DFT results

LiF (lithium fluoride) in #225, under [111] uniaxial tensile stress by PBEsol (remark: not checked against measurements; in r2SCAN an instability sets in before the peak) → engineering tensile strain at the peak stress 50 %
SiC in F-43m, in tension along [221], other stresses relaxed by RPBE (remark: not checked against measurements) → engineering tensile strain at the peak stress 16.2 %
CoFe (equiatomic iron-cobalt) in #221, under [111] uniaxial tensile stress by RPBE (remark: not checked against measurements; in PBEsol an instability sets in before the peak) → engineering tensile strain at the peak stress 27.5 %
CuI (copper(I) iodide) in #216, under [100] uniaxial tensile stress by PBEsol (remark: not checked against measurements; in r2SCAN an instability sets in before the peak) → engineering tensile strain at the peak stress 60 %